Calculated properties

Task: estimate the r2SCAN with semicore states result for an In atom (bonded to 6 O at 2.03 to 2.59 Å) in In₂O₃ in the amorphous state (defect-free quenched configuration #4) (remark: such values missed their lab check, which had only other elements; a learned potential made the glass).
Answer: quadrupole coupling constant C_Q of ¹¹⁵In -284 MHz

Task: estimate the r2SCAN result for an In atom (bonded to 5 O; 2.63 Å from the defect) at interstitial H (charge +1; as a hydroxyl; nearest metals Zn at 2.5 Å, In at 2.6 Å, Ga at 2.6 Å, In at 2.7 Å and In at 3.0 Å) in amorphous InGaZnO_x (In/Ga/Zn molar ratio 4/1/1) (remark: such values missed their lab check, which had only other elements; a learned potential made the glass).
Answer: quadrupole coupling constant C_Q of ¹¹⁵In 193 MHz and EFG asymmetry parameter η 0.31

Task: estimate the r2SCAN with semicore states result for an In atom (bonded to 5 O at 2.08 to 2.17 Å) in amorphous InGaZnO_x (In/Ga/Zn molar ratio 4/2/3) (defect-free quenched configuration #4) (remark: such values missed their lab check, which had only other elements; a learned potential made the glass; the sign means little, as η is near 1).
Answer: quadrupole coupling constant C_Q of ¹¹⁵In -261 MHz

Task: estimate the r2SCAN result for an In atom (with a share of the trapped electrons; neighbours O at 2.15, 2.26 and 2.30 Å; nearest metal In at 2.97 Å; 2.27 Å from the defect) at an O vacancy holding one H (charge -1; as H on metal; the missing O was bonded to 2 In and 2 Zn; nearest metals Zn at 2.1 Å, In at 2.2 Å, In at 2.3 Å, Zn at 2.3 Å and Ga at 3.4 Å) in amorphous InGaZnO4 of low density (5.24 g/cm³) (remark: such values missed their lab check, which had only other elements; a learned potential made the glass; it may ionize in a larger cell; metals trap two of the electrons, and in HSE06 such forms are almost never as stable as charge +1; the sign means little, as η is near 1).
Answer: quadrupole coupling constant C_Q of ¹¹⁵In 361 MHz and EFG asymmetry parameter η 0.89

Q: What does HSE06 on r2SCAN geometries give for an In atom (bonded to 6 O; 3.86 Å from the defect) at interstitial H (charge -1; as H on metal; nearest metals Zn at 1.7 Å, Zn at 1.7 Å, Zn at 2.6 Å, In at 3.0 Å and Zn at 3.1 Å) in amorphous In-Zn oxide (In:Zn = 1:3) (remark: such values missed their lab check, which had only other elements; a learned potential made the glass; usually not the lowest form at this charge; includes a lasting rearrangement of the glass)?
A: The quadrupole coupling constant C_Q of ¹¹⁵In is 261 MHz.

Q: What does r2SCAN give for an In atom (bonded to 5 O; to 6 O without the defect; 3.58 Å from the defect) at interstitial H (charge +1; as a hydroxyl; nearest metals In at 2.5 Å, In at 2.6 Å, In at 2.8 Å, In at 2.9 Å and In at 2.9 Å) in In-Ga-O in the amorphous phase (In:Ga at. ratio 3:1) (remark: such values missed their lab check, which had only other elements; a learned potential made the glass)?
A: The quadrupole coupling constant C_Q of ¹¹⁵In is -155 MHz and the EFG asymmetry parameter η is 0.63.

Q: What does r2SCAN give for an In atom (neighbours O at 2.11, 2.17, 2.23 and 2.30 Å; H at 1.74 Å; nearest metal Zn at 3.05 Å; 1.74 Å from the defect) at an O vacancy holding two H (charge 0; as two H on metals; the missing O was bonded to 3 In; nearest metals In at 2.0 Å, In at 2.3 Å, In at 2.8 Å, Zn at 3.5 Å and Zn at 3.6 Å) in amorphous In-Zn oxide (In:Zn = 1:5) (remark: such values missed their lab check, which had only other elements; a learned potential made the glass)?
A: The quadrupole coupling constant C_Q of ¹¹⁵In is -332 MHz and the EFG asymmetry parameter η is 0.73.

Task: estimate the LAK on r2SCAN geometries result for an In atom (with a share of the trapped electrons; neighbours O at 2.14, 2.18, 2.33 and 2.60 Å; nearest metal In at 2.81 Å; 4.12 Å from the defect) at interstitial H (charge -1; as a hydroxyl; nearest metals Zn at 2.3 Å, Zn at 2.4 Å, In at 2.5 Å, In at 2.7 Å and In at 3.3 Å) in amorphous InGaZnO_x (In/Ga/Zn molar ratio 2/1/2) (remark: such values missed their lab check, which had only other elements; a learned potential made the glass; metals trap two of the electrons, and in HSE06 such forms are almost never as stable as charge +1; includes a lasting rearrangement of the glass).
Answer: quadrupole coupling constant C_Q of ¹¹⁵In -334 MHz and EFG asymmetry parameter η 0.53

Q: What does r2SCAN with semicore states give for an In atom (bonded to 5 O at 2.07 to 2.31 Å) in amorphous InGaZnO_x (In/Ga/Zn molar ratio 2/1/1) (defect-free quenched configuration #2) (remark: such values missed their lab check, which had only other elements; a learned potential made the glass)?
A: The quadrupole coupling constant C_Q of ¹¹⁵In is 226 MHz.

Q: What does HSE06 on r2SCAN geometries give for an In atom (bonded to 6 O; 3.88 Å from the defect) at an O vacancy (charge +2; the missing O was bonded to 2 In, 1 Ga and 1 Zn; nearest metals In at 2.1 Å, In at 2.3 Å, Ga at 2.4 Å, Zn at 2.9 Å and Ga at 3.3 Å) in amorphous In-Ga-Zn oxide (In:Ga:Zn = 3:1:2) (remark: such values missed their lab check, which had only other elements; a learned potential made the glass; includes a lasting rearrangement of the glass)?
A: The quadrupole coupling constant C_Q of ¹¹⁵In is 236 MHz.

Task: estimate the HSE06 on r2SCAN geometries result for an In atom (bonded to 5 O; 2.84 Å from the defect) at an O vacancy holding one H (charge +1; as H on metal; the missing O was bonded to 3 In; nearest metals In at 2.0 Å, In at 2.1 Å, In at 2.8 Å, In at 3.3 Å and In at 3.7 Å) in In-Zn-O in the amorphous phase (In:Zn at. ratio 2:1) (remark: such values missed their lab check, which had only other elements; a learned potential made the glass).
Answer: quadrupole coupling constant C_Q of ¹¹⁵In 323 MHz

Task: estimate the r2SCAN result for an In atom (bonded to 5 O at 2.06 to 2.36 Å) in amorphous InGaZnO_x (In/Ga/Zn molar ratio 10/1/1) (defect-free quenched configuration #3) (remark: such values missed their lab check, which had only other elements; a learned potential made the glass; the sign means little, as η is near 1).
Answer: quadrupole coupling constant C_Q of ¹¹⁵In 231 MHz and EFG asymmetry parameter η 0.91

Q: What does HSE06 on r2SCAN geometries give for an In atom (bonded to 6 O; to 5 O without the defect; 3.68 Å from the defect) at an O vacancy holding one H (charge -1; as H on metal; the missing O was bonded to 2 In and 2 Zn; nearest metals Zn at 2.0 Å, Zn at 2.1 Å, In at 2.1 Å, In at 2.3 Å and In at 3.7 Å) in amorphous In-Ga-Zn oxide (In:Ga:Zn = 5:1:6) (remark: such values missed their lab check, which had only other elements; a learned potential made the glass; metals trap two of the electrons, and in HSE06 such forms are almost never as stable as charge +1; includes a lasting rearrangement of the glass)?
A: The quadrupole coupling constant C_Q of ¹¹⁵In is -316 MHz.

Task: estimate the r2SCAN result for an In atom (bonded to 5 O at 2.05 to 2.46 Å) in amorphous InGaZnO_x (In/Ga/Zn molar ratio 5/1/3) (defect-free quenched configuration #3) (remark: such values missed their lab check, which had only other elements; a learned potential made the glass).
Answer: quadrupole coupling constant C_Q of ¹¹⁵In 223 MHz and EFG asymmetry parameter η 0.81

Task: estimate the r2SCAN with semicore states result for an In atom (bonded to 5 O at 2.02 to 2.22 Å) in In-Ga-O in the amorphous phase (In:Ga at. ratio 1:1) (defect-free quenched configuration #3) (remark: such values missed their lab check, which had only other elements; a learned potential made the glass).
Answer: quadrupole coupling constant C_Q of ¹¹⁵In -328 MHz

Task: estimate the r2SCAN result for an In atom (bonded to 5 O at 2.08 to 2.22 Å) in amorphous In-Ga-Zn oxide (In:Ga:Zn = 1:4:1) (defect-free, quenched sample 2) (remark: such values missed their lab check, which had only other elements; a learned potential made the glass).
Answer: quadrupole coupling constant C_Q of ¹¹⁵In -202 MHz and EFG asymmetry parameter η 0.79

Task: estimate the HSE06 on r2SCAN geometries result for an In atom (bonded to 6 O at 2.16 to 2.34 Å) in amorphous InGaZnO_x (In/Ga/Zn molar ratio 2/2/1) (defect-free quenched configuration #5) (remark: such values missed their lab check, which had only other elements; a learned potential made the glass).
Answer: quadrupole coupling constant C_Q of ¹¹⁵In 145 MHz

Q: What does LAK on r2SCAN geometries give for an In atom (bonded to 6 O; 3.76 Å from the defect) at an O vacancy holding one H (charge -1; as H on metal; the missing O was bonded to 1 In and 3 Zn; nearest metals Zn at 1.6 Å, Zn at 1.8 Å, In at 2.0 Å, Zn at 2.1 Å and Zn at 3.5 Å) in amorphous InGaZnO_x (In/Ga/Zn molar ratio 1/1/4) (remark: such values missed their lab check, which had only other elements; a learned potential made the glass; it may ionize in a larger cell; metals trap two of the electrons, and in HSE06 such forms are almost never as stable as charge +1)?
A: The quadrupole coupling constant C_Q of ¹¹⁵In is 177 MHz.

Q: What does r2SCAN give for an In atom (bonded to 5 O and 1 H; to 6 O without the defect; 1.97 Å from the defect) at an O vacancy holding one H (charge -1; as H on metal; the missing O was bonded to 2 In and 2 Zn; nearest metals Zn at 1.9 Å, Zn at 2.0 Å, In at 2.2 Å, In at 2.4 Å and Zn at 3.3 Å) in In-Zn-O in the amorphous phase (In:Zn at. ratio 1:2) (remark: such values missed their lab check, which had only other elements; a learned potential made the glass; it may ionize in a larger cell; metals trap two of the electrons, and in HSE06 such forms are almost never as stable as charge +1)?
A: The quadrupole coupling constant C_Q of ¹¹⁵In is -40 MHz and the EFG asymmetry parameter η is 0.69.

Task: estimate the r2SCAN result for an In atom (with a share of the trapped electrons; neighbours O at 2.14, 2.21, 2.33 and 2.42 Å; nearest metal Zn at 2.57 Å; 2.78 Å from the defect) at interstitial H (charge -1; as a hydroxyl; nearest metals Ga at 2.5 Å, Ga at 2.6 Å, Zn at 2.6 Å, In at 2.8 Å and Ga at 2.8 Å) in amorphous In-Ga-Zn oxide (In:Ga:Zn = 1:2:1) (remark: such values missed their lab check, which had only other elements; a learned potential made the glass; it may ionize in a larger cell; metals trap two of the electrons, and in HSE06 such forms are almost never as stable as charge +1).
Answer: quadrupole coupling constant C_Q of ¹¹⁵In -334 MHz and EFG asymmetry parameter η 0.41

Task: estimate the r2SCAN result for an In atom (bonded to 5 O at 2.07 to 2.18 Å) in amorphous In-Zn oxide (In:Zn = 1:1) (defect-free, quenched sample 1) (remark: such values missed their lab check, which had only other elements; a learned potential made the glass).
Answer: quadrupole coupling constant C_Q of ¹¹⁵In 91 MHz and EFG asymmetry parameter η 0.63

Q: What does HSE06 on r2SCAN geometries give for an In atom (bonded to 5 O; 3.05 Å from the defect) at interstitial H (charge -1; as H on metal; nearest metals In at 1.7 Å, Zn at 2.8 Å, In at 3.1 Å, Ga at 3.2 Å and Ga at 3.2 Å) in amorphous InGaZnO_x (In/Ga/Zn molar ratio 3/2/1) (remark: such values missed their lab check, which had only other elements; a learned potential made the glass; usually not the lowest form at this charge; the sign means little, as η is near 1)?
A: The quadrupole coupling constant C_Q of ¹¹⁵In is -266 MHz.

Task: estimate the HSE06 on r2SCAN geometries result for an In atom (bonded to 6 O; 3.51 Å from the defect) at an O vacancy (charge 0; the missing O was bonded to 1 In and 2 Ga; nearest metals In at 1.4 Å, Ga at 2.0 Å, Ga at 2.5 Å, Zn at 3.5 Å and Ga at 3.5 Å) in amorphous InGaZnO_x (In/Ga/Zn molar ratio 2/3/1) (remark: such values missed their lab check, which had only other elements; a learned potential made the glass).
Answer: quadrupole coupling constant C_Q of ¹¹⁵In 125 MHz